First-principles data

| compound | space group | system | theory | remark | result |
|---|---|---|---|---|---|
| TiS | P63/mmc | Ru substituting for Ti, 1 in 18 | HISS | - | mean density of states in a window of roughly ±0.4 eV centred on EF 0.450 states/eV per atom |
| PdNi₇Ge₄ | Pm | iron on the nickel site (site 2 of 7), 1 out of 14 | r2SCAN+rVV10 | - | mean density of states in a window of roughly ±0.4 eV centred on EF 0.470 states/eV per atom |
| HfIr₂In | I4/mmm | - | DFT (PBEsol) | without LO-TO splitting | maximum zone-center phonon frequency (no LO-TO splitting) 188 cm^-1 |
| Ir | - | rhenium on a lattice site, with 6.25% rhenium | BLYP | - | mean density of states in a window of roughly ±0.4 eV centred on EF 1.046 states/eV per atom |
| Rb₂NaRuF₆ | Fm3̄m | - | SevenNet-0 (machine-learned potential) | - | heat of formation -2.37 eV atom⁻¹ |
| epsilon-Ti2N | P42/mnm | V substituting for Ti, 25% V | PBEsol+DMFT | - | largest local d moment surviving at long times in the paramagnet 0.340 μ_B; largest unscreened (instantaneous) d-shell local moment 1.905 μ_B |
| rhombohedral Sb₂Te₃ | - | cobalt on the antimony site, 1 out of 14 | DFT-LDA | - | calculated ε(lowest unoccupied) − ε(highest occupied) 0.076 eV |
| Hf₂ZrN | Cmmm | carbon on the nitrogen site, 1 out of 9 | r2SCAN meta-GGA | - | lattice parameter a 4.860 Å; b-axis length 9.110 Å; c-axis length 3.207 Å; average bond length at the dopant site (6 nearest neighbors) 2.270 Å; relative change in mean atomic volume 0.509 % |